First-principles data

## HfO2:Tb (18.8 cat%) in the monoclinic P21/c phase with compensating V_O on 4.69% of sites, stress-free, one quasi-random Hf26Tb6O61 cell
r2SCAN results
remark: not checked against measurements; the polar phase is strongly distorted
energy relative to the polar Pca21 phase: 14.2 meV per formula unit

## antipolar orthorhombic Hf0.5Zr0.5O2 (space group Pbca) in which lanthanum and gadolinium substitute for 6.25% and 6.25% of the cations, respectively, and 3.12% of the oxygen sites are left empty to compensate, stress-free, one quasi-random Hf14Zr14La2Gd2O62 cell
r2SCAN results
remark: not checked against measurements
energy relative to the polar Pca21 phase: 0.9 meV per formula unit

## antipolar o-HfO2 (Pbca) with 12.5% of cation sites occupied by Y and 6.25% by W, stress-free, one quasi-random Hf26Y4W2O64 cell
r2SCAN results
remark: not checked against measurements
energy relative to the polar Pca21 phase: -5.4 meV per formula unit

## antipolar Pbca phase of Hf0.25Zr0.75O2 with Sc substituted on 12.5% of the cation sites and 3.12% of the O sites vacant for charge compensation, stress-free, one quasi-random Zr21Hf7Sc4O62 cell
r2SCAN results
remark: not checked against measurements
energy relative to the polar Pca21 phase: -4.8 meV per formula unit

## P21/c monoclinic phase of ZrO2 with Zn dopants on 3.12% of cation sites and W co-dopants on 3.12%, stress-free, one quasi-random Zr30ZnWO64 cell
r2SCAN+rVV10 results
remark: not checked against measurements
energy relative to the polar Pca21 phase: -31.3 meV per formula unit

## ZrO2 in the monoclinic P21/c phase, La substituting on 6.25% of cation sites and H on 3.12% of anion sites, stress-free, one quasi-random Zr30La2O62H2 cell
PBEsol results
remark: not checked against measurements
energy relative to the polar Pca21 phase: -24.8 meV per formula unit

## Ba/W co-doped orthorhombic Pbcn HfO2 with 6.25% Ba and 6.25% W on the cation sites, stress-free, one quasi-random Hf28Ba2W2O64 cell
LDA results
remark: not checked against measurements
energy relative to the polar Pca21 phase: 42.8 meV per formula unit

## Al/P co-doped orthorhombic Pbcn HfO2 with 3.12% Al and 3.12% P on the cation sites, stress-free, one quasi-random Hf30AlPO64 cell
r2SCAN results
remark: not checked against measurements; a more distorted form of the stress-free polar phase is lower
energy relative to the polar Pca21 phase: 7.4 meV per formula unit

## tetragonal ZrO2:Y,V (P42/nmc, 6.25% Y and 6.25% V relative to all cations), stress-free, one quasi-random Zr28Y2V2O64 cell
r2SCAN+rVV10 results
remark: this method missed its lab check
energy relative to the polar Pca21 phase: -37.9 meV per formula unit

## Ca/Nb co-doped orthorhombic Pbcn HfO2 with 3.12% Ca and 6.25% Nb on the cation sites, stress-free, one quasi-random Hf29Nb2CaO64 cell
LDA results
remark: not checked against measurements
energy relative to the polar Pca21 phase: 121.1 meV per formula unit

## tetragonal ZrO2:Ba,W (P42/nmc, 3.12% Ba and 3.12% W relative to all cations), stress-free, one quasi-random Zr30BaWO64 cell
HSE06 on r2SCAN+rVV10 geometries results
remark: the same calculation in r2SCAN+rVV10 missed its lab check
energy relative to the polar Pca21 phase: 9.6 meV per formula unit

## P21/c monoclinic phase of HfO2 with Mg dopants on 3.12% of cation sites and Ta co-dopants on 6.25%, stress-free, one quasi-random Hf29Ta2MgO64 cell
r2SCAN results
remark: not checked against measurements
energy relative to the polar Pca21 phase: -60.3 meV per formula unit

## P21/c monoclinic phase of ZrO2 with Ga dopants on 3.12% of cation sites and V co-dopants on 3.12%, stress-free, one quasi-random Zr30GaVO64 cell
LDA results
remark: not checked against measurements
energy relative to the polar Pca21 phase: -36.3 meV per formula unit

## P21/c monoclinic phase of ZrO2 with Sr dopants on 6.25% of cation sites and Ta co-dopants on 12.5%, stress-free, one quasi-random Zr26Ta4Sr2O64 cell
LDA results
remark: not checked against measurements
energy relative to the polar Pca21 phase: -47.0 meV per formula unit

## antipolar orthorhombic (Pbca) Hf0.5Zr0.5O2 with Sc on 3.12% of the cation sites and H on 1.56% of the anion sites, stress-free, one quasi-random Zr16Hf15ScO63H cell
LDA results
remark: not checked against measurements
energy relative to the polar Pca21 phase: -12.2 meV per formula unit

## Hf0.5Zr0.5O2:Eu (18.8 cat%) in the monoclinic P21/c phase with compensating V_O on 4.69% of sites, stress-free, one quasi-random Hf13Zr13Eu6O61 cell
r2SCAN+rVV10 results
remark: not checked against measurements; the polar phase is strongly distorted; a more distorted form of the stress-free polar phase is lower
energy relative to the polar Pca21 phase: -5.0 meV per formula unit